{"compound": "wurtzite-structure GaN with 8.33% of its cation sites occupied by B", "system": "zero pressure, single Ga₄₄B₄N₄₈ SQS realization, uniform (no nucleation or domain walls) switching through the layered hexagonal structure", "method": "r²SCAN+rVV10", "½ΔP on switching, c-axis component [μC/cm2]": 138.3, "mean anion displacement between the two polarization states, relative to the cations [Å]": 1.253, "effective charge per anion over the polarization reversal path [e]": -2.97}
{"compound": "polar orthorhombic (Pca21) HfO2", "system": "(001) film at -2% biaxial strain, uniform polarization reversal with oxygen crossing the cation planes, through Pbcm", "method": "LDA", "remark": "not checked against measurements", "½ΔP on switching, c-axis component [μC/cm2]": 67.1}
{"compound": "w-GaN:Sc with Sc at 16.7% of cation sites, located in every other (0001) cation plane", "system": "mechanically free, Ga₄₀Sc₈N₄₈ cell, homogeneous polarity inversion along the layered hexagonal pathway", "method": "LDA", "½ΔP on switching, c-axis component [μC/cm2]": 128.8}
{"compound": "wurtzite-structure GaN with 4.17% of its cation sites occupied by Y", "system": "zero pressure, single Ga₄₆Y₂N₄₈ SQS realization, uniform (no nucleation or domain walls) switching through the layered hexagonal structure", "method": "r²SCAN", "½ΔP on switching, c-axis component [μC/cm2]": 130.6}
{"compound": "Zn-doped wurtzite GaN with 12.5% cation substitution and compensating N vacancies on 4.17% of N sites", "system": "zero pressure, single Ga₄₂Zn₆N₄₆ SQS realization, uniform (no nucleation or domain walls) switching through the layered hexagonal structure", "method": "r²SCAN", "½ΔP on switching, c-axis component [μC/cm2]": 124.5}
{"compound": "polar orthorhombic (Pca21) ZrO2", "system": "(001) film at +2% biaxial strain, uniform polarization reversal with the polar and spacer layers swapping roles", "method": "r²SCAN", "remark": "not checked against measurements", "½ΔP on switching, c-axis component [μC/cm2]": 42.7}
{"compound": "wurtzite-structure GaN with 33.3% of its cation sites occupied by Sc", "system": "(0001) layer under equibiaxial strain of -1%, one Ga₃₂Sc₁₆N₄₈ special quasi-random cell, domain-wall-free polarity inversion through the h-BN-like layered structure", "method": "LDA", "½ΔP on switching, c-axis component [μC/cm2]": 124.0}
{"compound": "wurtzite-structure Al₀.₆₇Sc₀.₃₃N with 8.33% of its cation sites occupied by B", "system": "zero pressure, single Al₂₈Sc₁₆B₄N₄₈ SQS realization, uniform (no nucleation or domain walls) switching through the layered hexagonal structure", "method": "r²SCAN+rVV10", "½ΔP on switching, c-axis component [μC/cm2]": 99.0, "mean anion displacement between the two polarization states, relative to the cations [Å]": 0.915, "effective charge per anion over the polarization reversal path [e]": -3.03}
{"compound": "wurtzite-structure AlN with 41.7% of its cation sites occupied by Sc", "system": "(0001) layer under equibiaxial strain of -3%, one Al₂₈Sc₂₀N₄₈ special quasi-random cell, domain-wall-free polarity inversion through the h-BN-like layered structure", "method": "GGA-PBEsol", "½ΔP on switching, c-axis component [μC/cm2]": 121.3}
{"compound": "wurtzite-structure AlN with an overall cation-site Sc fraction of 25% and the dopants filling adjacent cation layers along c in turn", "system": "mechanically free, Al₃₆Sc₁₂N₄₈ cell, homogeneous polarity inversion along the layered hexagonal pathway", "method": "LDA", "½ΔP on switching, c-axis component [μC/cm2]": 124.5}
{"compound": "wurtzite GaN with Sc on 25% of the cation sites, with the dopants filling whole columns along c", "system": "stress-free, Ga36Sc12N48 cell, uniform polarization reversal through the layered hexagonal structure", "method": "LDA", "½ΔP on switching, c-axis component [μC/cm2]": 123.2}
{"compound": "wurtzite-structure AlN with 16.7% of its cation sites occupied by Sc", "system": "(0001) layer under equibiaxial strain of +1%, one Al₄₀Sc₈N₄₈ special quasi-random cell, domain-wall-free polarity inversion through the h-BN-like layered structure", "method": "r²SCAN", "½ΔP on switching, c-axis component [μC/cm2]": 118.0}